Simulation summary

| crystal | symmetry | method | result |
|---|---|---|---|
| SrCa2O3 | #164 | DFT-r2SCAN | C11 199 GPa; C12 60.2 GPa; C13 61.6 GPa; C33 204 GPa; C44 75.5 GPa; C14 3.2 GPa |
| CaCo2C2 | #139 | DFT-r2SCAN | C11 362 GPa; C12 128 GPa; C13 61.1 GPa; C33 214 GPa; C44 34.0 GPa; C66 197 GPa |